Q: What does ωB97M-V//ωB97X-D3(BJ) give for the gas-phase dissociative ionization e⁻ + SiCl4(NHMe2) → SiCl3(NHMe2) + Cl⁺ + 2 e⁻ (remark: not checked against measurements)?
A: The thermochemical reaction threshold ΔE(0 K) is 17.23 eV.

Task: estimate the PBE0-D3(BJ)//ωB97X-D3(BJ) result for the gas-phase dissociative electron attachment e⁻ + C2H3 → C2H2 + H⁻ (parent molecule: vinyl radical) (remark: not checked against measurements).
Answer: thermochemical reaction threshold ΔE(0 K) 1.13 eV

Q: What does optB88-vdW//r2SCAN+rVV10 give for the reaction N-H* + Ru(PhEt)(Et-chd) → N-Ru(PhEt)(Et-chd·H)* (Ru(PhEt)(Et-chd) = (1-ethyl-1,4-cyclohexadiene)(ethylbenzene)ruthenium) on a-Si<sub>3</sub>N<sub>4</sub> with an areal density of 4.3 per nm² for NH<sub>2</sub> and 4.3 per nm² for NH (1.16 nm² of surface per supercell) (remark: r2SCAN+rVV10 missed its lab check on barriers; a lower path may exist; its edge-sharing tetrahedra may be unusually reactive; one patch of a glass that a learned potential made; the slab has a lower form)?
A: The ΔE<sub>TS</sub> (vs. separated reactants) is 0.44 eV.

Q: What does RPBE//r2SCAN+rVV10 give for the reaction 1/2 O2(g) → O(surface) on bare Al(110) following oxygen adsorption, 2.2 × 10¹⁴ cm⁻² O added (periodic surface cell, 0.90 nm² in area) (remark: r2SCAN+rVV10 missed its lab check)?
A: The average reaction energy from zero to this coverage is -3.67 eV and the mean differential reaction energy over the coverage step from 1.1 per nm² to this coverage is -3.76 eV.

Q: What does r2SCAN+rVV10 give for polar orthorhombic (Pca21) HfO2 with Ce on 25% of the cation sites (stress-free, one quasi-random Hf24Ce8O64 cell, single domain, axis 1 the long one and 3 along the polarization as counted from fluorite) (remark: not checked against measurements)?
A: The elastic stiffness C<sub>44</sub> is 81 GPa, the elastic stiffness C<sub>55</sub> is 75 GPa and the elastic stiffness C<sub>66</sub> is 105 GPa.

Task: estimate the r2SCAN+rVV10 result for the reaction Si-H + CH3OH → Si-OCH3 + H2 of one molecule with one Si-H bond in a-SiCN:H (39 at.% H, Si<sub>36</sub>N<sub>22</sub>C<sub>28</sub>H<sub>54</sub>) (a single 1.49 Å bond taken as typical, Si under attack has 2 Si–H and 2 Si–C bonds, leaving H is bonded to 1 Si) (remark: this method missed its lab check on reaction energies; the glass is a bond-switching model).
Answer: reaction free energy ΔG (T = 25 °C, p = 1 bar for each gas, byproduct desorbed into the gas) -0.96 eV, reaction free energy ΔG (T = 400 °C, p = 1 bar for each gas, byproduct desorbed into the gas) -0.77 eV and reaction free energy ΔG (T = 900 °C, p = 1 bar for each gas, byproduct desorbed into the gas) -0.57 eV

Q: What does transition-state theory on HSE06-D3(BJ)//r2SCAN+rVV10 give for the reaction O-H* + MoO2Cl2 → O-MoO2Cl* + HCl at a full inhibitor layer of butylphosphonic acid (bound by BuPO3H2 + OH* → PC4H10O3* + H2O; 3.3 per nm²) on OH-terminated amorphous HfO<sub>2</sub> (6.7 OH nm⁻²) (surface cell area 1.19 nm², p = 10 Pa) (remark: not checked against measurements; one patch of a glass that a learned potential made; with estimated vibrations)?
A: The log10 k<sub>fwd</sub> (k<sub>fwd</sub> in s⁻¹, adsorbed reactant) at 400 °C is 6.7.

Task: estimate the scalar-relativistic Hartree-Fock result for an isolated pair of neutral Xe and Hf atoms (lowest electronic state found, relative to the separate atoms) (remark: not checked against measurements; lacks spin-orbit coupling, which matters here).
Answer: interatomic potential at 3.25 Å 0.535 eV and interatomic potential at 3.5 Å 0.348 eV

Task: estimate the HSE06 ΔSCF on r2SCAN+rVV10 geometries result for a surface Si atom (bonded to 3 Si, and to C of the adsorbate; 1.9 Å below the adsorbate-free surface's top heavy atom) beside reacted AlMe3 (split into C2H6AlCl (with Cl from the slab, with no bond to the surface) and CH3 (on Si)) on Cl-terminated Si(100)-(2×1) (one Cl per dimer atom) (at a coverage of 0.85/nm²) (remark: its lab check passed, but had no case like this; other products may be lower).
Answer: Si 2p3/2 XPS binding energy referred to the vacuum level of the surface before adsorption and calibrated to a single measured peak 105.27 eV and Si 2p3/2 binding energy shift relative to the substrate peak 0.20 eV

Q: What does PBEsol give for Pca2₁ Hf<sub>0.5</sub>Zr<sub>0.5</sub>O<sub>2</sub> with 6.25% Gd on cation sites, compensated by vacancies on 1.56% of O sites ((111) film, biaxial strain ε = +3%, one quasi-random cation arrangement in a Hf<sub>15</sub>Zr<sub>15</sub>Gd<sub>2</sub>O<sub>63</sub> cell) (remark: not checked against measurements)?
A: The orientationally averaged static dielectric constant, clamped cell is 32.4, the static dielectric constant perpendicular to the film plane at constant strain is 30.9, the orientationally averaged ε<sub>∞</sub> is 5.23, the static k value along the long a-axis at fixed strain is 23.1, the ε<sub>b</sub> at fixed strain (static) is 33.2 and the static dielectric tensor component ε<sub>33</sub> at fixed strain, with 3 along the polar axis c is 40.7.

Q: What does r2SCAN give for an extra Na atom in OSG (SiCOH) in which one quarter of the bridges are CH<sub>2</sub> (in charge state +1, mean value across supercells) (remark: the glass is a bond-switching model)?
A: The Bader charge of Na at the start of migration is 0.92 e, the net spin moment at the initial site of the migration path is 0 μB, the shortest interatomic distance to Na in the initial state of migration is 2.41 Å and the E<sub>strain</sub>(IS) of the amorphous host, migration is 0.36 eV.

Task: estimate the r2SCAN+rVV10 result for a Si dangling bond (backed by three Si, a centre of the Pb family) near the interface of SiO<sub>2</sub> on (110)-oriented Si (0.7 Å into the Si from interface 2, total charge 0, reaction: Si• + H2O → Si-OH + H) (remark: one path at one site in one model; the bonds that change differ from those named; the released atom ends up bonded, not free; not checked against measurements).
Answer: energy at the top of the minimum-energy path relative to the unreacted neutral dangling bond and isolated H<sub>2</sub>O 0.85 eV

Q: What does r2SCAN+rVV10 give for a β-Ga<sub>2</sub>O<sub>3</sub>(010) slab in vacuum (10 cation layers, bulk space group C2/m) (indexed in a 12.2 × 3.0 × 5.8 Å basis, double-sided HF adsorption, 7 per side per 69 Å² cell) (remark: not checked against measurements)?
A: The avg. bond length of surface F (bound to 1 cation) is 1.86 Å, the mean Bader charge on surface fluorine atoms coordinated to 1 cation is -0.77 e, the ⟨M–F⟩ bond length of 2-coordinated surface F atoms is 1.97 Å, the Bader partial charge averaged over surface fluorine atoms bridging 2 cations is -0.76 e, the ⟨M–F⟩ bond length of 3-coordinated surface F atoms is 2.08 Å and the Bader partial charge averaged over surface fluorine atoms bridging 3 cations is -0.79 e.

Q: What does r2SCAN+rVV10 give for the reaction Ga(CH3)3(g) → Ga(CH3)2* + CH3* (dissociative adsorption; Ga(CH3)2 goes to the N atom and CH3 to the Ga atom) at two bonded surface atoms (bare Ga and bare N) on adsorbate-free Al<sub>0.25</sub>Ga<sub>0.75</sub>N(10-10) (slab model with a 1.29 nm² lateral cell) (remark: not checked against measurements; one random arrangement of the alloy)?
A: The adsorption energy of the reactant before it reacts (negative values mean binding) is -1.78 eV and the energy of the product relative to the separated reactants is -2.61 eV.

Task: estimate the HSE06//r2SCAN+rVV10 result for the reaction HF(g) → HF(surface, split or whole) on hydroxylated bixbyite In2O3(111), with 3.4 bridging OH per nm², after adsorbing 2.3 HF per nm² (1.78 nm² cell) (remark: not checked against measurements; a rebuilt layer, which a real surface needn't reach).
Answer: average reaction energy from zero to this coverage -1.37 eV and mean differential reaction energy over the coverage step from 1.1 per nm² to this coverage -1.31 eV

Q: What does transition-state theory on r2SCAN+rVV10 give for the reaction [C6H3N3]H* + RuO4 → [C6H3N3]ORuO2(OH)* at a full inhibitor layer of benzotriazole (bound by benzotriazole → C6H4N3* + ½ H2; 5.0 per nm²) on bare TiN(100) surface (surface cell area 1.78 nm², p = 10 Pa) (remark: not checked against measurements; from a constrained structure, not a true saddle; the adsorbed precursor is ionized, so this holds only at about one per cell; the true top may be higher; with estimated vibrations)?
A: The log10 of the net rate per site in s⁻¹ at 150 °C, ignoring competing reactions is 0.0, the log10 of the net rate per site in s⁻¹ at 250 °C, ignoring competing reactions is -0.2 and the log10 of the net rate per site in s⁻¹ at 350 °C, ignoring competing reactions is -0.5.